First-principles data

| formula | space group | theory | result |
|---|---|---|---|
| Hf$_{4}$Mn$_{3}$Ir | Pmmm, No. 47 | r²SCAN | nearest-neighbour Hf–Ir distance 2.82 Å; nearest-neighbour Hf–Mn distance 2.82 Å |
| Li$_{3}$Mg$_{2}$PaSe$_{6}$ | C2/m, No. 12 | r²SCAN | nearest-neighbour Mg–Se distance 2.75 Å; nearest-neighbour Pa–Se distance 2.77 Å; nearest-neighbour Li–Se distance 2.78 Å |
| Y$_{5}$Pd$_{2}$Te$_{2}$ | Cmce, No. 64 | r2SCAN+rVV10 | nearest-neighbour Y–Pd distance 2.96 Å; nearest-neighbour Y–Te distance 3.18 Å |
| SrPt3Ga4 | P4/mmm | r²SCAN | nearest-neighbour Pt–Ga distance 2.53 Å; nearest-neighbour Sr–Pt distance 3.34 Å |
| C$_{8}$H$_{15}$ClN$_{4}$O$_{3}$ | P$\bar{1}$, No. 2 | r2SCAN+rVV10 | nearest-neighbour H–O distance 0.98 Å; nearest-neighbour H–N distance 1.01 Å; nearest-neighbour C–H distance 1.08 Å; nearest-neighbour C–O distance 1.24 Å; nearest-neighbour C–N distance 1.29 Å; d$_{NN}$(C–C) 1.38 Å |
| C$_{11}$H$_{16}$N$_{2}$O$_{5}$S | P$\bar{1}$, No. 2 | r2SCAN+rVV10 | nearest-neighbour H–O distance 0.99 Å; nearest-neighbour H–N distance 1.03 Å; nearest-neighbour C–H distance 1.08 Å; nearest-neighbour O–N distance 1.23 Å; nearest-neighbour C–O distance 1.24 Å; d$_{NN}$(C–C) 1.39 Å |
| CaPd$_{4}$Bi$_{2}$ | P4$_{2}$/mnm, No. 136 | r²SCAN | nearest-neighbour Pd–Bi distance 2.74 Å; nearest-neighbour Ca–Bi distance 3.30 Å |
| Ti$_{6}$Pd$_{5}$Pt | Cmmm, No. 65 | r²SCAN | nearest-neighbour Ti–Pd distance 2.77 Å; nearest-neighbour Ti–Pt distance 2.77 Å |
| Ba$_{3}$PbO$_{4}$ | C2/m, No. 12 | r²SCAN | nearest-neighbour Pb–O distance 2.20 Å; nearest-neighbour Ba–O distance 2.50 Å |
| CsCl-type HfCo | - | r²SCAN | nearest-neighbour Hf–Co distance 2.74 Å |
| LaMgAg4Al2 | R-3m | r²SCAN | nearest-neighbour Mg–Ag distance 2.65 Å; nearest-neighbour Ag–Al distance 2.68 Å; nearest-neighbour La–Ag distance 3.21 Å |
| Mg$_{4}$InSn | P4/mmm, No. 123 | r²SCAN | nearest-neighbour Mg–In distance 2.93 Å; nearest-neighbour Mg–Sn distance 2.94 Å |
| Ba$_{3}$In$_{2}$MoO$_{9}$ | P$\bar{3}$m1, No. 164 | r²SCAN | nearest-neighbour Mo–O distance 1.93 Å; nearest-neighbour In–O distance 2.08 Å; nearest-neighbour Ba–O distance 2.83 Å |
| Er3Fe4Ge4 | Immm | r²SCAN | d$_{NN}$(Fe–Fe) 2.41 Å; nearest-neighbour Fe–Ge distance 2.48 Å; nearest-neighbour Er–Ge distance 2.90 Å |
| mullite-type Bi$_{2}$Ga$_{2}$Al$_{2}$O$_{9}$ | - | r²SCAN | nearest-neighbour Al–O distance 1.74 Å; nearest-neighbour Ga–O distance 1.93 Å; nearest-neighbour Bi–O distance 2.15 Å |
| TlAuZrTe$_{3}$ | P2$_{1}$/m, No. 11 | r2SCAN+rVV10 | nearest-neighbour Au–Te distance 2.72 Å; nearest-neighbour Zr–Te distance 2.84 Å; nearest-neighbour Tl–Te distance 3.37 Å |
| Ta2MoPd | P4/mmm | r²SCAN | nearest-neighbour Ta–Mo distance 2.75 Å; nearest-neighbour Ta–Pd distance 2.82 Å |
| Sr$_{3}$MgAl$_{8}$ | R3m, No. 160 | r²SCAN | d$_{NN}$(Al–Al) 2.81 Å; nearest-neighbour Mg–Al distance 3.27 Å; nearest-neighbour Sr–Al distance 3.29 Å |
| LaMg$_{2}$SnN | P4/mmm, No. 123 | r²SCAN | nearest-neighbour Mg–N distance 2.28 Å; nearest-neighbour La–N distance 2.49 Å; nearest-neighbour La–Sn distance 3.22 Å |
| CoPd3 | I4/mmm | r²SCAN | nearest-neighbour Co–Pd distance 2.71 Å; d$_{NN}$(Pd–Pd) 2.71 Å |
| CaPt4Ga6 | P-6m2 | r²SCAN | nearest-neighbour Pt–Ga distance 2.54 Å; nearest-neighbour Ca–Ga distance 3.17 Å |
| BaMgCdF$_{6}$ | Imma, No. 74 | r²SCAN | nearest-neighbour Mg–F distance 1.95 Å; nearest-neighbour Cd–F distance 2.22 Å; nearest-neighbour Ba–F distance 2.66 Å |
| Zr$_{12}$Co$_{5}$Bi | Immm, No. 71 | r²SCAN | d$_{NN}$(Co–Co) 2.48 Å; nearest-neighbour Zr–Co distance 2.48 Å; nearest-neighbour Zr–Bi distance 3.16 Å |
| Pd$_{3}$AgSb$_{8}$ | R$\bar{3}$, No. 148 | r²SCAN | nearest-neighbour Pd–Sb distance 2.69 Å; nearest-neighbour Ag–Sb distance 2.81 Å |